First-principles data

crystal; symmetry; method; remark; E_f [eV/atom]; measured
In4Ga2P5As; P3m1; PBEsol+D3; -; -0.22; -
ZnPb2S3; Immm; PBEsol; -; -0.49; -
AuKICl; R3m; WC; -; -0.93; -
ilmenite-type MgGeO3; R-3; r²SCAN+D3(BJ); -; -2.45; MgGeO3 (phase not stated): formation enthalpy = -1208.3 kJ/mol, or -2.5046 eV/atom (298 K)
TaCuGa2; P4/mmm; r²SCAN-L; -; -0.15; -
SnGeS2; Cm; r2SCAN; doubtful: it relaxed to a cell whose proportions differ from the given one's by over 8%; -0.30; -
Hf2ZnN; Cmcm; PET-OMat-S (machine-learned potential); -; -1.06; -
RbCs3H4Po4; Imm2; r²SCAN+SOC; doubtful: it includes the strain energy of another functional's geometry; -0.59; -
MgSbAs; I212121; SevenNet-0 (machine-learned potential); -; -0.22; -
Ag2InSn; Amm2; optB88-vdW; doubtful: it includes the strain energy of another functional's geometry; 0.11; -
Cd3Nb; Pm-3m; PET-OMAD-S (machine-learned potential); -; 0.10; -
Fe6WMoSi4; I4/mmm; rev-vdW-DF2; -; -0.37; -
VGaO4; I41/a; r2SCAN; -; -2.20; -
Lu2CN2O2; P63/mmc; PBEsol; -; -2.22; -
Ca2CdI6; C2/m; LDA; -; -1.68; -
TiLa2MgO6; C2/m; HSE06; -; -3.45; -
Cd4Mg3S5Se2; R3m; r2SCAN; -; -1.13; -
HgAl2; Fm-3m; vdW-DF; -; 0.01; -
Zr2PtSi2; P4/mbm; LDA; doubtful: it includes the strain energy of another functional's geometry; -1.09; -
Mg2Si; P4/nmm; LDA; -; -0.09; Mg2Si (cubic, Fm-3m): formation enthalpy = -63.59 kJ/mol
Ti3TaNb4Si4; C2/m; r²SCAN+SOC; -; -0.63; -
CaAuAs; P63mc; PBEsol+D3(BJ); doubtful: it includes the strain energy of another functional's geometry; -0.90; -
V4WTa; Cmmm; HSE06; -; -0.01; -
Hf4SiC2As; P-6m2; rev-vdW-DF2; -; -1.00; -
VScO4; P2/c; PBEsol; -; -2.91; -
AlTlS2; C2/c; LDA; doubtful: it relaxed to a cell whose proportions differ from the given one's by over 8%; -0.96; -
BeCdSn2As4; I-4; PBEsol; -; -0.10; -
CdBaSe2O6; R-3; HSE06; -; -1.44; -
Ca8N2Bi2TeSe; Amm2; BEEF-vdW; -; -1.21; -
LaHI2; R3m; rVV10; -; -1.59; -
AlIn3Sb3As; Cm; MACE-MPA-0 (machine-learned potential); -; -0.16; -
Mo2Ge; I4/mmm; PET-MAD-S 1.6 (machine-learned potential); -; -0.02; -